Calculations on one impact of a neutral 15 eV Ar atom on Si(100)-(2×1), with one F on each dimer atom (incident along the normal, aimed at a point 0.1 Å from the highest atom, which is F, on a line that passes 0.11 Å from F 1.5 Å above the top and 0.60 Å from Si at the top, slab at 0 K) with DFT-r2SCAN (remark: not checked against measurements; one trajectory, not a mean) yield a lasting energy change (of the relaxed slab and whatever left it, at rest, over the untouched slab and the free projectile) of 3.79 eV.